Calculated properties

r²SCAN+rVV10 gives an F atom (bonded to Mo; F-Mo 1.84 Å) of intact adsorbed MoF6 on HfO2(001) (monoclinic, clean surface) (adsorbate coverage of 0.95 per nm²) (remark: the surface is metastable, as it has a lower form; partly dissociated, with a bond stretched by over 18%; at best metastable, as a reacted form is lower; a bond of the surface opens) a Δz above the uppermost heavy atom of the adsorbate-free surface of 2.8 Å.